According to HSE06 on r2SCAN geometries, an O atom (bonded to 1 Ga and 2 Zn; 3.07 Å from the defect) at an O vacancy holding two H (charge +2; as one H on metal and a hydroxyl; the missing O was bonded to 2 In, 1 Ga and 1 Zn; nearest metals Ga at 1.7 Å, Zn at 2.2 Å, In at 2.3 Å, In at 2.3 Å and In at 3.7 Å) in amorphous InGaZnO4 (cooled at 270 K/ps) (remark: such values missed their lab check; a learned potential made the glass) has a ¹⁷O C_Q of 5.45 MHz.